GGA-PBEsol predicts that NdZn3Pb (space group I4mm) has a G-modulus of 31 GPa and an elastic modulus of 81 GPa.
r2SCAN+U gives NiPtO3 (space group C2/m) a G-modulus of 58 GPa and an elastic modulus of 151 GPa.